Within scalar-relativistic Hartree-Fock, a pair of neutral Cl and Xe atoms in vacuum (lowest potential curve found, separated-atom asymptote set to zero) (remark: not checked against measurements) is found to have an interaction potential at an internuclear distance of 0.6 Å of 979.8 eV, an interaction potential at an internuclear distance of 0.7 Å of 594.8 eV, an interaction potential at an internuclear distance of 0.8 Å of 383.6 eV, an interaction potential at an internuclear distance of 0.9 Å of 260.3 eV, an interaction potential at an internuclear distance of 1 Å of 180.6 eV and an interaction potential at an internuclear distance of 1.1 Å of 126.5 eV.
Within r²SCAN+rVV10, tetrakis(dimethylamido)molybdenum adsorbed on bare TiN(100) (1.16 nm² cell) (remark: crowded by its periodic images) is found to have a d(Mo_ads–N_surf), shortest of 2.13 Å, a d(N_ads–Ti_surf), shortest of 2.14 Å, a max. Δd/d0 of the molecule's Mo-N bonds on adsorption of 17 % and a q_Bader of the adsorbed molecule of -0.80 e.
An F atom (in FXe; bonded to Xe; accepting an H bond from O) of reacted XeF2 (split into FXe (on O) and F (on Si)) on dehydrated amorphous SiO2 with strained, exposed Si sites and 1.4 free OH/nm² (coverage = 0.69/nm2) was studied in r²SCAN ΔSCF on r²SCAN+rVV10 geometries (remark: not checked against measurements; one small patch, and a learned potential made the glass; the surface is metastable, as it has a lower form; other products may be lower), where its F 1s XPS chemical shift referenced to the F atom bonded to Xe in the free XeF2 molecule equals -1.12 eV, its initial-state contribution to the fluorine 1s chemical shift from fluorine bonded to xenon in XeF2 vapour equals -0.05 eV and its F 1s final-state shift (screening part only) vs. Xe-bonded F in XeF2(g) equals -1.07 eV.
wz-AlN:Zn,Ti with 16.7% Zn and 16.7% Ti as percentages of all cation sites (no applied stress, one SQS realization with cell contents Al32Zn8Ti8N48) was studied in PBEsol (remark: the same calculation in r2SCAN+rVV10 missed its lab check), where its high-frequency dielectric constant perpendicular to the c axis equals 5.79 and its ε∞ (E ∥ c) equals 6.18.
Within harmonic transition-state theory on optB88-vdW//rev-vdW-DF2, the reaction MoH2Cp2* → MoH2(Cp)* + (Cp)* on Si-terminated tetragonal MoSi2(112) (remark: the same calculation in rev-vdW-DF2 missed its lab check on barriers; DFT didn't follow the whole path) is found to have a log10(kf/s⁻¹) at 200 °C of 1.0, a log10(kf/s⁻¹) at 300 °C of 3.1, a log10(kf/s⁻¹) at 400 °C of 4.6 and a log10 γ at 300 °C, γ = reaction probability per gas-surface collision of -2.5.
the gas-phase dissociative electron attachment e⁻ + Ta(NMe2)2 → Ta(NMe2) + NMe2⁻ was studied in ωB97M-V//ωB97X-D3(BJ) (remark: not checked against measurements), where its thermochemical threshold at 0 K equals 3.41 eV.
Within harmonic transition-state theory on RPBE//rev-vdW-DF2, the reaction Ta(CH3O)2* → Ta(CH3O)* + CH3O* on N-terminated ε-TaN(10-11) is found to have a log10(kf/s⁻¹) at 200 °C of 4.9, a log10(kf/s⁻¹) at 300 °C of 6.3, a log10(kf/s⁻¹) at 400 °C of 7.4 and a log10 of the reverse rate constant in s⁻¹ at 300 °C, per site at unit coverages of 6.4.
polar orthorhombic (Pca21) HfO2 with 50% Zr on the cation sites, the dopants filling adjacent cation planes in turn, normal to the a axis (polarization flipped uniformly in a stress-free Hf16Zr16O64 cell, polar layers and nonpolar spacers trading roles) was studied in HSE06 on r²SCAN+rVV10 geometries (remark: not checked against measurements; may be too low, as this method's own top may lie elsewhere; another path to the same state is lower), where its ΔEsw (switching barrier) equals 50.0 meV per formula unit.
Slip by 1/3[1-100] on (0001) in InN in P63mc (in the glide set, under 2% tensile biaxial strain in the plane) was studied in LDA on r²SCAN geometries (remark: not checked against measurements), where its unstable stacking fault energy γ_usf with relaxation only normal to the slip plane equals 1382 mJ/m² and its generalized stacking fault energy (GSFE) at the end of the slip path, relaxed only normal to the fault plane equals 93.6 mJ/m².
The reaction BuSH → SBu* + H* (by S-H scission; BuSH = butanethiol) on bare Rh(111) (0.99 nm² cell) was studied in RPBE//r²SCAN+rVV10 (remark: not checked against measurements; its electronic state is in doubt; r2SCAN+rVV10's magnetism here may be an artefact), where its energy of the adsorbed products relative to the separated reactants, with surface annealing equals -1.29 eV.
the gas-phase dissociative electron attachment e⁻ + La(OMe)3 → La(OMe)2 + OCH3⁻ was studied in ωB97M-V//ωB97X-D3(BJ) (remark: not checked against measurements), where its thermochemical threshold at 0 K equals 3.20 eV.
Within r²SCAN+rVV10, the 180° domain wall parallel to (21-30) in SiC (wurtzite, P6_3mc) (stepped IDB* (a kink each 2½ cells), propagating through movement of those kinks, under -2% c-plane biaxial strain) is found to have a ⟨d(Si)⟩ in the domain interior of 1.862 Å, a d_mean(Si) at the domain wall of 1.851 Å and an average Si bond length in the activated state for wall propagation of 1.846 Å.
Within r²SCAN-D4//ωB97X-D3(BJ), dissociative electron capture by gaseous PbH2 to give PbH⁻ and atomic hydrogen (remark: not checked against measurements) is found to have a thermochemical threshold at 0 K of 1.11 eV.
Within PBEsol, polar orthorhombic (Pca21) HfO2 with Mn on 9.38% of the cation sites and compensating vacancies on 4.69% of the O sites (stress-free, one quasi-random Hf29Mn3O61 cell) (remark: the polar phase is strongly distorted; linear only in small fields) is found to have a mean static dielectric constant at fixed strain of 30.0, a static dielectric constant along the long a axis at fixed strain of 23.2, a static dielectric constant along b at fixed strain of 27.0 and an ε33^S (static, polar axis c) of 39.9.
Within r²SCAN-D4//ωB97X-D3(BJ), gaseous WHCl3 (name: trichlorohydridotungsten) (remark: not checked against measurements) is found to have an IE_v of 8.28 eV, an adiabatic ionization potential of 8.09 eV, a vertical electron affinity of 1.29 eV, an adiabatic electron affinity of 1.73 eV and a first VDE of the corresponding monoanion of 2.39 eV.
the gas-phase dissociative ionization e⁻ + Hf(OiPr)2 → Hf(OiPr)⁺ + OiPr + 2 e⁻ was studied in PBE0-D3(BJ)//ωB97X-D3(BJ) (remark: not checked against measurements), where its thermochemical threshold at 0 K equals 11.02 eV.
Within HSE06 on r²SCAN geometries, an O atom (bonded to 2 In and 1 Zn at 1.94 to 2.14 Å) in amorphous 3:1:2 indium-gallium-zinc oxide (defect-free quenched configuration #5) (remark: such values missed their lab check; a learned potential made the glass; the sign means little, as η is near 1) is found to have a ¹⁷O quadrupole coupling constant (C_Q) of -6.02 MHz.
Within r²SCAN ΔSCF on r²SCAN+rVV10 geometries, a surface Ru atom (bonded to 9 Ru, and to S of the adsorbate; 0.2 Å above the adsorbate-free surface's top heavy atom) beside reacted SF6 (split into F3S (on Ru) and 3 × F (on Ru)) on pristine Ru(0001) (coverage = 0.99/nm2) (remark: its lab check passed, but had no case like this; other products may be lower) is found to have a binding energy of the Ru 3d5/2 photoemission line (zero at the Fermi level, calibrated using one measured line) of 280.04 eV, a binding energy offset of the ruthenium 3d5/2 photoemission peak from the substrate's own peak of 0.04 eV, an initial-state term of ΔEB(Ru 3d5/2) relative to the substrate line of -0.20 eV and a final-state relaxation term in BE(Ru 3d5/2) − BE(substrate Ru 3d5/2) of 0.24 eV.
Within PBEsol, Si_{i} migration in aluminum nitride (path: the lowest for long-range travel within one plane, charge +4) (remark: depends on the cell's size; a rival form or path lies close; not checked against measurements) is found to have a volume of migration, defined as +∂Em/∂p of 7.9 Å³, a strain derivative of the migration barrier for biaxial strain in the (001) plane (tensile positive) of -55 meV/%, a lower limit over orientations of the slope of hopping barrier versus tensile strain, uniaxial loading along [100] of -21 meV/% and a max. dE_m/dε over orientations (uniaxial stress ∥ [100], tensile ε > 0) of -16 meV/%.
the gas-phase dissociation HfF4(C2H4)⁻ → HfF4⁻ + C2H4 was studied in ωB97M-V//ωB97X-D3(BJ) (remark: not checked against measurements), where its dissociation energy (T = 0 K) equals 1.16 eV.
An unsupported 0.61-nm-thick nanosheet with (111) faces, made of cobalt disilicide in Fm-3m (6 atomic layers, Si termination top and bottom, bulk-truncated d12(Si–Co) = 0.77 Å, ordered F adatoms (8.2 nm⁻²) on the top face only) was studied in r2SCAN (remark: not checked against measurements), where its surface binding energy per adsorbed F atom with respect to ½ F2 (negative if favourable, not ZPE-corrected) equals -3.86 eV.
Within transition-state theory on rev-vdW-DF2//r²SCAN+rVV10, the reaction MoO2Cl2 → MoO2Cl* + Cl* at a full inhibitor layer of butanethiol (bound by BuSH → C4H9* + S* + ½ H2; 2.7 per nm²) on bare W(110) surface (1.48 nm² supercell, gas pressure 10 Pa) (remark: not checked against measurements; from a constrained structure, not a true saddle; the adsorbed precursor is ionized, so this holds only at about one per cell; the inhibitors move aside, over an unknown barrier; the top may be a constrained point on the way into the layer; with estimated vibrations) is found to have a log10 of the net rate per site in s⁻¹ at 250 °C, ignoring competing reactions of -2.3, a log10 of the net rate per site in s⁻¹ at 400 °C, ignoring competing reactions of -2.0 and a log10 of the net rate per site in s⁻¹ at 550 °C, ignoring competing reactions of -2.2.
Within r²SCAN+rVV10, Pd6 cluster on Ta(110) (lowest-energy structure found, unreacted with the surface) (remark: this method missed its lab check; this method wrongly makes the bulk metal magnetic) is found to have an E/atom above the bulk metal of -1.02 eV.
Within PBE0-D3(BJ)/SMD//B3LYP-D4 with no outer waters, the binding of the CH2N5⁻ anion to [Pt(H2O)4]²⁺ yielding [Pt(CH3N5)(OH)(H2O)2]⁺ + H2O in water (ligand, in any protonation state: 5-aminotetrazolate) (remark: the same calculation in ωB97M-V/SMD missed its lab check; the method's mean absolute error on like measurements is 8.8 log units) is found to have a log₁₀ K_bind (25 °C) of 25.0.
Experiment gives NiSi (Pnma) a work function of 4.82 eV. Within rev-vdW-DF2, nickel monosilicide(101) in Pnma (outer planes as cut: Ni/Ni/Ni/Ni at depths of 0.0/0.1/1.4/1.5 Å, axes: 5.2 × 3.4 × 5.6 Å) (remark: not checked against measurements) is found to have a work function Φ of 4.3 eV.
Within r²SCAN ΔSCF on r²SCAN+rVV10 geometries, a surface Mo atom (bonded to 2 O, H and 10 Mo; 1.1 Å below the adsorbate-free surface's top heavy atom; one of 3 alike) beside reacted trisilylamine (split into H6NSi3 (on Mo and O) and 3 × H (on Mo)) on Mo(110)-(2×1)-O (θ = 1/2, 3-fold hollow sites) (coverage = 0.89/nm2) (remark: its lab check passed, but had no case like this; other products may be lower) is found to have a binding energy of the Mo 3d5/2 photoemission line (zero at the Fermi level, calibrated using one measured line) of 228.32 eV, a binding energy offset of the molybdenum 3d5/2 photoemission peak from the substrate's own peak of 0.42 eV, an initial-state term of ΔEB(Mo 3d5/2) relative to the substrate line of 0.51 eV and a final-state relaxation term in BE(Mo 3d5/2) − BE(substrate Mo 3d5/2) of -0.09 eV.
Within LAK on r²SCAN geometries, Si3Ge (P-4m2) with Sb on 12.5% of the Ge sites (1.5×10²¹ cm⁻³) (ordered alloy, periodic array of neutral dopants, at the undoped r2SCAN lattice, no spin-orbit coupling) (remark: the same calculation in HSE06 missed its lab check) is found to have a calculated energy gap change of the dopant-free host with an equal number of excess electrons in a homogeneous neutralizing background of 0.001 eV.
Within r2SCAN, the 24 Ga atoms in amorphous InGaZnO4 with a low mass density of 5.24 g cm⁻³ (defect-free quenched configuration #3) (remark: not checked against measurements; a learned potential made the glass) is found to have an atom-to-atom spread (1σ) of the initial-state Ga 1s shift of 0.30 eV, a min. Ga 1s ΔEB (initial state, vs. mean) of -0.70 eV and a largest upward shift of the Ga 1s core-level binding energy from its site-averaged value (initial-state model) of 0.74 eV.
Ag migration by the interstitial mechanism in Zr in P63/mmc was studied in PBEsol on r²SCAN geometries (remark: the same calculation in r2SCAN missed its lab check), where its maximum saddle-point energy along the path, referenced to the guest atom on a substitutional site equals 2.50 eV.
an isolated pair of neutral Ga atoms (lowest electronic state found, relative to the separate atoms) was studied in scalar-relativistic Hartree-Fock (remark: not checked against measurements), where its interaction potential at an internuclear distance of 0.25 Å equals 9832.8 eV, its interaction potential at an internuclear distance of 0.3 Å equals 6471.6 eV, its interaction potential at an internuclear distance of 0.35 Å equals 4301.4 eV, its interaction potential at an internuclear distance of 0.4 Å equals 2917.7 eV, its interaction potential at an internuclear distance of 0.45 Å equals 2059.7 eV and its interaction potential at an internuclear distance of 0.5 Å equals 1509.3 eV.
the gas-phase dissociation Ta(NtBu)(NMe2)3⁻ → Ta(NMe2)3⁻ + NtBu was studied in ωB97M-V//ωB97X-D3(BJ) (remark: not checked against measurements; the ion is at best metastable), where its dissociation energy (T = 0 K) equals 5.96 eV.
the aqueous cleavage of the Si-Si bond of Si(OSiH3)(SiH3)2-SiH3 (a cluster model of silicon under its native oxide) by HF (3 additional explicit water molecules, 1 M etchant, associative mechanism) was studied in PBE0-D3(BJ)/SMD//B3LYP-D4 (remark: this method missed its lab check), where its complexation free energy at 25 °C (reactant complex minus separated reactants) equals 27.6 kJ mol⁻¹, its Gibbs free energy of the first transition state (Si-F bond formation and 2 H transfers) relative to the separated reactants at 25 °C equals 74.0 kJ mol⁻¹, its Gibbs energy of the addition intermediate at 25 °C measured from the isolated reactants equals 63.1 kJ mol⁻¹, its free energy of the second transition state (Si–Si bond breaking, 2 hydrogen transfers) with respect to the isolated reactants at 25 °C equals 102.9 kJ mol⁻¹ and its free energy of the product complex with respect to the isolated reactants at 25 °C equals -41.3 kJ mol⁻¹.